Calculated properties

[r2SCAN meta-GGA] Sb2Te3, recoiling Te atom, tetradymite structure, bonded to 3 Sb, 140-atom cell at 0 K, at r2SCAN+rVV10's lattice, kicked about 3° off the line of one of its bonds, towards that neighbour, 3° from pointing at a bonded neighbour, 53° from the c axis, on a line that passes 0.2 Å from the Sb atom 3.0 Å ahead, one trajectory after a recoil of 35.7 eV (remark: not checked against measurements; may depend on the cell's size, as an interstitial ended nearer an image of its vacancy; a replacement chain ran right across the periodic cell, so a large crystal's damage may differ): stored energy of the relaxed damage = 4.36 eV
[r2SCAN meta-GGA] Si₂N₂O, struck Si lattice atom, sinoite structure, c < b < a, PKA with 3 N and 1 O nearest neighbours, 200 atoms at 0 K, launch direction about 3° from a bond, pointing toward that neighbour, 3° from the closest bond, 97° from c, closest pass 0.1 Å to the O atom 1.6 Å ahead, a single trajectory at a recoil energy of 32.6 eV (remark: not checked against measurements): stored energy of the relaxed damage = 7.38 eV
[PBEsol on r2SCAN geometries] hexagonal GaN (space group P6₃mc, #186), struck Ga lattice atom, wurtzite phase, recoil atom with 4 N bonds, 192-atom simulation cell, 0 K, recoil direction [-0.7 1 -0.3 0.12] at 50° to a bonded neighbour, trajectory missing the Ga atom 3.1 Å ahead by 0.8 Å, one trajectory, 35.7 eV recoil (remark: not checked against measurements): stored energy of the relaxed damage = 11.12 eV
[PBEsol on r2SCAN geometries] HfO₂, struck Hf lattice atom, m-phase baddeleyite, axes a < b < c, monoclinic angle 99°, bound to 7 O, 192-atom cell, 0 K, struck atom sent about 3° off [1̄00], 46° away from pointing at a bonded neighbour, impact parameter 0.9 Å relative to the O atom 3.4 Å in front, one simulation at a recoil energy of 46.9 eV (remark: not checked against measurements): stored energy of the relaxed damage = 11.32 eV
[PBEsol on r2SCAN geometries] BN, struck N lattice atom, hexagonal BN structure, bonded to 3 B, 192-atom cell at 0 K, at r2SCAN+rVV10's lattice, kicked about 3° off [0001], 88° from pointing at a bonded neighbour, on a line that passes 0.2 Å from the B atom 3.2 Å ahead, one trajectory after a recoil of 32.6 eV (remark: not checked against measurements): stored energy of the relaxed damage = 9.54 eV
[PBEsol on r2SCAN geometries] InGaAs2, recoiling In atom, CuAu-ordered zinc blende structure, bonded to 4 As, 144-atom cell at 0 K, kicked about 3° off [100], 56° from pointing at a bonded neighbour, on a line that passes 1.9 Å from the As atom 4.5 Å ahead, one trajectory after a recoil of 18.8 eV (remark: not checked against measurements): stored energy of the relaxed damage = 4.45 eV